With r2SCAN, we obtain for C1 In1 Mg1 Y2 (P4/mmm) an ε2^inter(0.5 eV) of 13, an ε2^inter(0.75 eV) of 18, an ε2^inter(1 eV) of 16, an ε2^inter(1.25 eV) of 16, an ε2^inter(1.5 eV) of 13 and an ε2^inter(2 eV) of 12.
Calculations on Ge2 La1 Pt1 Zn1 (I-4m2) with r2SCAN yield an ε2^inter(0.5 eV) of 7.1, an ε2^inter(0.75 eV) of 17, an ε2^inter(1 eV) of 39, an ε2^inter(1.25 eV) of 32, an ε2^inter(1.5 eV) of 27 and an ε2^inter(2 eV) of 17.
Calculations on Co4 Ga1 Mn2 Si1 (R-3m) with r2SCAN yield an ε2^inter(0.5 eV) of 66, an ε2^inter(0.75 eV) of 24, an ε2^inter(1 eV) of 16, an ε2^inter(1.25 eV) of 13, an ε2^inter(1.5 eV) of 13 and an ε2^inter(2 eV) of 13.
Calculations on As1 C1 S2 Y4 (I4/mmm) with r2SCAN yield an ε2^inter(0.5 eV) of 4.4, an ε2^inter(0.75 eV) of 2.3, an ε2^inter(1 eV) of 2.8, an ε2^inter(1.25 eV) of 4.8, an ε2^inter(1.5 eV) of 6.3 and an ε2^inter(2 eV) of 7.5.
With r2SCAN, we obtain for Ge6 Lu4 Zn5 (Cmc2_1) an ε2^inter(3 eV) of 22 and an ε2^inter(5 eV) of 9.0.
Calculations on Ga3 La2 Mg6 (P-62m) with r2SCAN yield an ε2^inter(0.5 eV) of 68, an ε2^inter(0.75 eV) of 43, an ε2^inter(1 eV) of 36, an ε2^inter(1.25 eV) of 28, an ε2^inter(1.5 eV) of 22 and an ε2^inter(2 eV) of 20.
Calculations on ordered Hf0.5Ti0.5Mo2 (F-43m) with r2SCAN yield an ε2^inter(3 eV) of 26 and an ε2^inter(5 eV) of 12.
Calculations on Al5 Sb1 Sr5 (P-6m2) with r2SCAN yield an ε2^inter(3 eV) of 14 and an ε2^inter(5 eV) of 4.9.
Calculations on Pd1 Si3 Y2 (Imm2) with r2SCAN yield an ε2^inter(3 eV) of 13 and an ε2^inter(5 eV) of 9.0.
With r2SCAN, we obtain for Ge3 Pd4 Sr2 Y1 (P-4m2) an ε2^inter(3 eV) of 8.2 and an ε2^inter(5 eV) of 6.2.
Calculations on La2 Mg1 Ni4 Sb3 (P-4m2) with r2SCAN yield an ε2^inter(0.5 eV) of 60, an ε2^inter(0.75 eV) of 29, an ε2^inter(1 eV) of 21, an ε2^inter(1.25 eV) of 16, an ε2^inter(1.5 eV) of 13 and an ε2^inter(2 eV) of 15.
Calculations on TlSb (C2/m) with r²SCAN+rVV10 yield an ε2^inter(0.5 eV) of 5.3, an ε2^inter(0.75 eV) of 12, an ε2^inter(1 eV) of 16, an ε2^inter(1.25 eV) of 21, an ε2^inter(1.5 eV) of 23 and an ε2^inter(2 eV) of 31.
With r2SCAN, we obtain for SrScRh2 (P4/mmm) an ε2^inter(3 eV) of 9.5 and an ε2^inter(5 eV) of 9.4.
Calculations on B12 Zr1 (Fm-3m) with r2SCAN yield an ε2^inter(0.5 eV) of 13, an ε2^inter(0.75 eV) of 8.0, an ε2^inter(1 eV) of 7.4, an ε2^inter(1.25 eV) of 9.2, an ε2^inter(1.5 eV) of 4.5 and an ε2^inter(2 eV) of 2.8.
Calculations on PrCu2Sn2 (P4/nmm) with r2SCAN yield an ε2^inter(3 eV) of 14 and an ε2^inter(5 eV) of 8.0.
With r2SCAN, we obtain for NbPd3Pt4 (I4/mmm) an ε2^inter(3 eV) of 20 and an ε2^inter(5 eV) of 5.1.